First-principles data

TaSe3 (#11), copper incorporated on the tantalum sublattice (site 2 of 2), 1/8 substitution by r2SCAN+rVV10 => lattice parameter a 9.915 Å, b 3.513 Å, cell length c 10.61 Å, mean distance between the dopant and its 8 nearest neighbours 2.944 Å, relative change in volume per atom 1.301 %
PtCuZn3 (C2/c), (001) surface, 4.3 Å film by HISS (remark: doubtful) => density of states within about 0.2 eV of the Fermi energy 0.289 states/eV per atom
ZrTiTe3 (#11) by r²SCAN => ΔE_f -1.0 eV/atom
LaAlGeO5 (#15), neutral aluminum monovacancy, 48-atom supercell, elemental reference states by r²SCAN => defect formation energy 12.2 eV
tetragonal TlS(100) surface (#140), 7.7 Å thick layer by LDA => ionization energy 5.9 eV
W2IrRh (#139) by GGA-PBEsol => bulk modulus K 344 GPa
Rb3TaSe2Po2 (Fmm2), (110) surface, 21.2 Å film by HSE => EA 3.0 eV
VSnS4 (P21/c), (001) surface, 9.3 Å film by r²SCAN (remark: doubtful) => surface energy per unit area 0.2 J m-2
In2Ga3AsSb4(100) surface (#44), 8.7 Å thick layer by r²SCAN => surface energy per unit area 0.5 J m-2
YFeB (#129), neutral boron monovacancy, 24-atom supercell, elemental reference states by MACE-MPA-0 (machine-learned potential) => defect formation energy 2.0 eV
Ti2TaGe6(001) surface (#21), 20.2 Å thick layer by rev-vdW-DF2 => density of states within about 0.2 eV of the Fermi energy 0.552 states/eV per atom
1T-SiTe2, sodium incorporated on the silicon sublattice, 1/9 substitution by r2SCAN+rVV10 => lattice parameter a 3.793 Å, cell length c 6.937 Å, mean distance between the dopant and its 6 nearest neighbours 2.982 Å, relative change in volume per atom 2.620 %
Mg4ZnSSe4 (P1) by r²SCAN => onset energy of strong light absorption (abs. coeff. 10/μm) 4.339 eV, R(589 nm) 15.15 %, index of refraction at 589 nm 2.275, k at 589 nm 0.000, index of refraction at 193 nm 2.235, k at 193 nm 1.845
AgBO2 (I-42d), S substituting for O, 1 in 16 by HSE => calculated largest spacing between adjacent energy levels near the Fermi level 2.164 eV, calculated E_LUMO − E_HOMO 2.164 eV
Cd5HgTe6(100) surface (#5), 20.7 Å thick layer by HSE => EA 4.0 eV
Sn4GeSSe9 (#1) by PBE0 => calculated largest spacing between adjacent energy levels near the Fermi level 1.315 eV, calculated E_LUMO − E_HOMO 1.315 eV